With r²SCAN on HSE06 geometries, we obtain for the gallium–sulfur complex (Ga_Si–S_Si) in Si-I (charge 0, spin 1/2, about C3v symmetry, nucleus: Si with 4 Si at 2.36 Å, 5.88 Å from the atom with the most spin, mean of 3 alike) (remark: probably depends on the cell's size; the isotropic part lacks core polarization) a ²⁹Si isotropic hf coupling (Axx + Ayy + Azz)/3 of -16.3 MHz and a ²⁹Si anisotropic HFCC A_aniso (A∥ = A_iso + 2A_aniso) of -0.29 MHz.